wurtzite AlN, Be_Al, spin-1/2 defect with charge 0 in a roughly C_3v configuration / DD-PBE0 on HSE06 geometries / net spin on all the Al atoms 0.01 electrons / net spin on all the Be atoms 0.01 electrons / net spin on all the N atoms 0.99 electrons
α-Al2O3 (R-3c), Cl on O's site next to Ga on Al's site, charge +2, spin 1/2, about C1 symmetry / hybrid DFT (HSE06) / net spin on all the Al atoms -0.02 electrons / net spin on all the Cl atoms 0.01 electrons / net spin on all the Ga atoms 0.00 electrons / net spin on all the O atoms 1.02 electrons